DFT results

Q: What does r²SCAN give for ZnSc4Ga2SnS12 (P21)?
A: The volume is 23.6 Å³/atom.

Q: What does the study of a defect (r2SCAN, against HSE06's band edges) give for interstitial H in Ca3Al3TaSi2O14 (P321)?
A: The defect's formation energy in mid-gap, under the growth that favours it is 0.72 eV.

Q: What does HSE06 give for triclinic Ba7BiCu4Ir4O24 (P1) (remark: the magnetic order is undecided)?
A: The net moment is 0.03 μB/atom.

Q: What does r2SCAN+rVV10 give for monoclinic NaInGeSe4 (P2_1)?
A: The net moment is 0.00 μB/atom.

Q: What does r²SCAN give for TaNb3N4 (P-6m2)?
A: The Young's modulus is 573 GPa.

Q: What does RPBE give for tetragonal CoNiPt2(102) (P4/mmm) (remark: on (102), O next to Co, H to Pt)?
A: The barrier to splitting gaseous H2O in RPBE is 0.80 eV, the barrier to splitting adsorbed H2O in RPBE is 0.95 eV and the transition-state energy for splitting H2O in RPBE is 0.80 eV.

Q: What does r²SCAN give for trigonal CePrF6 (P321)?
A: The volume is 13.2 Å³/atom.

Task: estimate the RPBE result for hexagonal YNi4Zn(10-10) (P6_222).
Answer: adsorption energy of H by RPBE -0.81 eV, adsorption energy of N by RPBE -0.68 eV and adsorption energy of H less that of N by RPBE -0.12 eV

Task: estimate the r²SCAN result for tetragonal SmFe2Si2(116) (I4/mmm) (no spin).
Answer: surface energy 1.96 J/m2

Q: What does HSE06 give for triclinic Sn3NbOF11 (P1)?
A: The calculated least direct gap is 4.29 eV and the calculated band gap with spin-orbit coupling is 4.25 eV.

Task: estimate the r²SCAN result for the (010) surface of NbSbO5 (Cc).
Answer: surface energy 1.22 J/m2

Q: What does HSE06+D3 give for HgHSF (P21/m)?
A: The calculated least direct gap is 3.80 eV, the calculated band gap with spin-orbit coupling is 3.82 eV, the density is 5.57 g/cm³ and the energy above competing phases is 70 meV/atom.

Q: What does r²SCAN give for orthorhombic VWNiPt3 (Pmm2)?
A: The shear modulus is 125 GPa and the Young's modulus is 323 GPa.

Q: What does r²SCAN give for monoclinic Y3Ir7Si4 (C2/m)?
A: The bulk modulus is 206 GPa.

Task: estimate the r²SCAN result for langasite-type Ca3Al3NbSi2O14(10-10).
Answer: surface energy 1.11 J/m2

Task: estimate the r²SCAN result for Sr3GeS (Pnma).
Answer: calculated band gap 0.76 eV